Computed values

Compound, Symmetry, Functional, Result
Cu2CoMn3(PO4)6, P1, r²SCAN+U, Cu 3d electron count per atom (filled states) 9.1; occupied Cu 3d band centre relative to the VBM -4.31 eV; Co 3d electron count per atom (filled states) 6.7; occupied Co 3d band centre relative to the VBM -5.41 eV; Mn 3d electron count per atom (filled states) 4.8; occupied Mn 3d band centre relative to the VBM -4.66 eV
RbPa(PO4)2, "P-3, trigonal", r2SCAN, Rb 4p electron count per atom (filled states) 6.0; occupied Rb 4p band centre relative to the VBM -8.03 eV; Pa 6d electron count per atom (filled states) 1.6; occupied Pa 6d band centre relative to the VBM -4.26 eV; Pa 5f electron count per atom (filled states) 1.4; occupied Pa 5f band centre relative to the VBM -2.73 eV
Ca3Pd2Al3, Pnma, r2SCAN, Pd 4d electron count per atom (filled states) 9.4; normalized first moment of the occupied Pd 4d projected density of states about E_F -3.65 eV; Al 3p electron count per atom (filled states) 2.6; normalized first moment of the occupied Al 3p projected density of states about E_F -2.08 eV
MnNbTe4, "P2/m, monoclinic", r²SCAN+rVV10, Mn 3d electron count per atom (filled states) 5.5; normalized first moment of the occupied Mn 3d projected density of states about E_F -3.41 eV; Nb 4d electron count per atom (filled states) 4.2; normalized first moment of the occupied Nb 4d projected density of states about E_F -2.61 eV; Te 5s electron count per atom (filled states) 1.8; normalized first moment of the occupied Te 5s projected density of states about E_F -11.25 eV
CuPtCrO6, C2/c, r²SCAN+U, Cu 3d electron count per atom (filled states) 9.1; normalized first moment of the occupied Cu 3d projected density of states about E_F -4.04 eV; Pt 5d electron count per atom (filled states) 7.3; normalized first moment of the occupied Pt 5d projected density of states about E_F -4.78 eV; Cr 3d electron count per atom (filled states) 3.9; normalized first moment of the occupied Cr 3d projected density of states about E_F -3.51 eV
TlAgHfSe3, "P21/m, monoclinic", r²SCAN+rVV10, Tl 6s electron count per atom (filled states) 1.9; occupied Tl 6s band centre relative to the VBM -4.77 eV; Tl 6p electron count per atom (filled states) 1.0; Ag 4d electron count per atom (filled states) 9.8; occupied Ag 4d band centre relative to the VBM -4.31 eV; Hf 5d electron count per atom (filled states) 2.7
AgGeO(AsO4), "C2/c, monoclinic", r2SCAN, As 4s electron count per atom (filled states) 0.6; occupied As 4s band centre relative to the VBM -10.59 eV; As 4p electron count per atom (filled states) 1.2; occupied As 4p band centre relative to the VBM -6.65 eV; O 2p electron count per atom (filled states) 5.0; occupied O 2p band centre relative to the VBM -4.24 eV
Mg2TiIn4, "I4/mmm, tetragonal", r2SCAN, Ti 3d electron count per atom (filled states) 3.1; normalized first moment of the occupied Ti 3d projected density of states about E_F -1.44 eV; In 5s electron count per atom (filled states) 1.3; normalized first moment of the occupied In 5s projected density of states about E_F -5.89 eV; In 5p electron count per atom (filled states) 2.5; normalized first moment of the occupied In 5p projected density of states about E_F -3.09 eV
Rb2YBiTe4, "P2/m, monoclinic", r²SCAN+rVV10, Te 5s electron count per atom (filled states) 1.8; occupied Te 5s band centre relative to the VBM -9.81 eV; Te 5p electron count per atom (filled states) 4.8; occupied Te 5p band centre relative to the VBM -1.31 eV
ScCo3Si2, P6/mmm, r2SCAN, Sc 3d electron count per atom (filled states) 1.9; normalized first moment of the occupied Sc 3d projected density of states about E_F -2.16 eV; Co 3d electron count per atom (filled states) 8.0; normalized first moment of the occupied Co 3d projected density of states about E_F -1.88 eV; Si 3p electron count per atom (filled states) 3.0; normalized first moment of the occupied Si 3p projected density of states about E_F -4.34 eV
VCoGa, "P-62m, hexagonal", r2SCAN, V 3d electron count per atom (filled states) 3.9; normalized first moment of the occupied V 3d projected density of states about E_F -2.04 eV; Co 3d electron count per atom (filled states) 7.9; normalized first moment of the occupied Co 3d projected density of states about E_F -2.06 eV; Ga 4s electron count per atom (filled states) 1.1; normalized first moment of the occupied Ga 4s projected density of states about E_F -7.70 eV
Hf2Ni9Sn, "P4/mmm, tetragonal", r2SCAN, Hf 5d electron count per atom (filled states) 3.3; normalized first moment of the occupied Hf 5d projected density of states about E_F -3.32 eV; Ni 3d electron count per atom (filled states) 8.9; normalized first moment of the occupied Ni 3d projected density of states about E_F -2.06 eV; Sn 5s electron count per atom (filled states) 1.4; normalized first moment of the occupied Sn 5s projected density of states about E_F -8.75 eV